Mg2LaZn2 (space group I4/mmm), -1% biaxial strain in the (110) plane / LDA / calculated VBM–CBM gap: 0.00 eV
PdBaO3 (space group P6322) / HSE06 / calculated VBM–CBM gap: 3.47 eV
CaBaSe2 (space group P4/mmm) / evGW0@r2SCAN / calculated VBM–CBM gap: 3.49 eV
HgMg3S4 (space group P-43m), under an applied pressure of 1 GPa / r2SCAN / calculated VBM–CBM gap: 2.44 eV